First-principles data

| crystal | space group | system | functional | remark | result |
|---|---|---|---|---|---|
| monoclinic Ga2O3 | - | chlorine–beryllium complex (ClO–BeGa), charge +1, spin 1/2, on the Ga site with 4 O at a mean 1.84 Å and the O site with 3 Ga at a mean 1.91 Å, about C1 symmetry, nucleus: Be with 3 O at 1.57 to 1.68 Å and 1 Cl at 2.15 Å, part of the defect, 1.68 Å from the atom with the most spin | DD-PBE0 on HSE06 geometries | - | A_iso(⁹Be) 2.99 MHz; ⁹Be anisotropic hyperfine parameter b (A∥ = a + 2b) -1.14 MHz; ⁹Be nuclear quadrupolar coupling constant CQ 1.44 MHz; Voronoi atomic spin population ρ -0.008 electrons |
| cubic BN | - | Mn_{i} diffusion, path: the lowest for long-range travel, charge +2 | DFT-HSE06 | a change of spin could lower the barrier; a rival form or path lies close; not checked against measurements | ΔVm (> 0 if the migration barrier rises under compression) 1.3 Å³; lowest slope of migration energy vs. tensile biaxial strain in the (001) plane among hop orientations -79 meV/%; maximum ∂Em/∂ε_biax over orientations, (001) plane, tensile strain positive 1 meV/%; minimum strain derivative of the migration barrier over orientations, uniaxial stress along [110] (tensile strain positive) -170 meV/%; maximum strain derivative of the migration barrier over orientations, uniaxial stress along [110] (tensile strain positive) 171 meV/% |
| NbC | Fm-3m | chlorine at an interstitial site (Cl_{i}), minimum-energy configuration, Cl_C plus kicked-out C, Cl coordination 6 Nb + 6 C, off-lattice host C | DFT-r2SCAN | - | QTAIM atomic charge q(Cl) -0.83 e; QTAIM atomic basin volume of Cl 14.9 Å³ |
| Co diffusion along the coincidence interface of Cu(111) with Ta-terminated trigonal Ta2N(0001) | - | periodic interface cell with 13:9 surface cells, 13.9° between the lattices, Ta2N strain -1.2% × -1.2% | RPBE | the same calculation in r2SCAN missed its lab check; an idealized interface | Em of the Co–vacancy complex on Cu sites, ∥ [-101] 1.12 eV; Em of the Co–vacancy complex on Cu sites, ∥ [1-21] 1.12 eV |